Computed values

At the DFT (LDA) level, C4H6Cl10Si4 in P-1 shows a computed band gap of 5.2 eV. At the DFT-PBEsol level, Si3Ti2 in P-4c2 shows a computed band gap of 0.0 eV. According to SCAN, Ga2Ge2S5 in P-3m1 (-3.6% biaxial strain parallel to (0001), zero out-of-plane strain) has a computed band gap of 0.0 eV. At the DFT-PBEsol level, Rh5Al3 in Cmmm (+1% biaxial strain in the (001) plane) shows a computed band gap of 0.0 eV.